compound  symmetry  case  measured  method  remark  result
Ag3Au  -  (111) film, about 9 Å thick, with Sb for the outermost Au  -  DFT-PBEsol  -  workfunction 4.5 eV
Ba3Sc2O6  I4/mmm  -  -  rigid-ion Morse (force field)  -  V/N 17 Å^3/atom
tetragonal tungsten disilicide (0 0 1) surface  I4/mmm  15.7 Å film  -  DFT-PBEsol  -  mean NN distance 2.571 Å; height difference between the highest and lowest nuclei in the film 14.22 Å; minimum distance between any two atoms 2.538 Å
AgAl$_2$Pd (1 1 0) surface  Fm-3m  4.4 Å film  -  DFT-PBE  -  surface energy σ 0.8 J/m²
CdGa4As4Se  R3m  (11-20) surface, 4.1 Å film  -  DFT-PBE  -  ionization potential 5.3 eV
GeNiPdSi (1 0 0) surface  Pmn2$_1$  7.0 Å film  -  rSCAN  -  workfunction 4.7 eV
CoIr  -  (001) surface slab, about 9 Å thick ({311} on the underlying cubic axes)  -  DFT-PBE  -  density of electronic states g(E) within roughly 0.2 eV on either side of the Fermi level 1.671 states/eV per atom; spin polarization near the Fermi level -12.54 %; maximum atom-resolved spin moment 1.503 μB
Al$_2$K$_2$O$_7$Sb$_2$  P-3m1  Pb$_\text{Sb}$, 1 in 4  -  DFT-PBEsol  -  total magnetic moment per cell 1 μB; maximum atom-resolved spin moment 0.173 μB
α-quartz silica (0001) surface  P3$_2$21  9.1 Å film  -  DFT-r2SCAN  -  mean NN distance 1.584 Å; height difference between the highest and lowest nuclei in the film 8.215 Å; minimum distance between any two atoms 1.513 Å
ZnGeN$_2$ (zinc germanium nitride)  R3m  O$_\text{N}$ (next to 3 Ge and 1 Zn), 1 in 14  -  DFT-PBE  -  lattice parameter a 3.259 Å; lattice parameter c 15.92 Å; mean dopant–neighbour distance over the 4 closest atoms 2.120 Å; change in average atomic volume 1.878 %
Al$_2$As$_2$CsO$_7$Rb  Imm2  -  -  MACE-MPA-0 (machine-learned potential)  -  transverse sound velocity v$_t$ of the polycrystalline aggregate 2.335 km/s; Debye temperature from elastic constants 291.1 K
trigonal lithium niobate (11-20) surface  -  7.7 Å film  -  DFT-PBEsol  -  ionization potential 7.2 eV
Ba2ZrTiO6  P4mm  -  -  DFT-PBEsol  -  orientationally averaged electronic relative permittivity ε$_r$,∞ 5.361; long-wavelength refractive index n$_∞$ averaged over polarisation directions 2.315; linear birefringence (e-ray index minus o-ray index) -0.091
Mg2SiO4  P-3m1  Na substituting for Mg (site 1 of 2), 12.5% Na  undoped Mg2SiO4 (forsterite, Pnma): band gap 7.8 eV  DFT-PBEsol  -  calculated width of the largest electronic gap close to E$_F$ 4.547 eV; calculated occupied-unoccupied gap 0.000 eV
ordered Ba$_2$Hg$_{0.5}$Cd$_{0.5}$Sn  R-3m  -  -  DFT-PBEsol  doubtful: it includes the strain energy of another functional's geometry  heat of formation -0.6 eV atom⁻¹
Hf$_4$S$_{12}$SnTi  P-1  -  -  vdW-DF-cx  -  V/N 21 Å^3/atom